Simulation summary

formula; symmetry; case; method; remark; result
monoclinic ZrO2; P2_1/c; scandium–niobium defect pair (Sc_Zr–Nb_Zr), charge -1, spin 1/2, about C1 symmetry, nucleus: O with 1 Nb at 1.96 Å, 1 Sc at 2.11 Å and 1 Zr at 2.12 Å, 1.96 Å from the atom with the most spin; hybrid DFT (HSE06); -; "isotropic hyperfine parameter a for ¹⁷O 4.02 MHz; ¹⁷O anisotropic hfi parameter (A∥ − a)/2 -4.66 MHz; nuclear quadrupole coupling constant of ¹⁷O 1.67 MHz; η_Q 0.41; spin density integrated over the atom's Voronoi cell 0.027 electrons; site-projected net spin of s character (PAW sphere) -0.001 electrons"
monoclinic HfO2; P21/c; Si on Hf's site next to Ti on Hf's site, charge +1, spin 1/2, about C1 symmetry, nucleus: O with 3 Hf at 2.06 to 2.16 Å, 2.57 Å from the atom with the most spin; hybrid DFT (HSE06); a lower, rearranged state exists; "isotropic hyperfine parameter a for ¹⁷O -4.49 MHz; ¹⁷O anisotropic hfi parameter (A∥ − a)/2 -2.18 MHz; nuclear quadrupole coupling constant of ¹⁷O -1.03 MHz; η_Q 0.56; spin density integrated over the atom's Voronoi cell 0.011 electrons; site-projected net spin of s character (PAW sphere) 0.001 electrons"
sapphire (Al2O3); -; lanthanum–hafnium defect pair (La_Al–Hf_Al), charge +2, spin 1/2, about C1 symmetry, nucleus: O with 4 Al at 1.85 to 1.97 Å, 2.58 Å from the atom with the most spin; DD-PBE0 on HSE06 geometries; -; "isotropic hyperfine parameter a for ¹⁷O -3.69 MHz; ¹⁷O anisotropic hfi parameter (A∥ − a)/2 -4.27 MHz; nuclear quadrupole coupling constant of ¹⁷O 2.19 MHz; spin density integrated over the atom's Voronoi cell 0.021 electrons"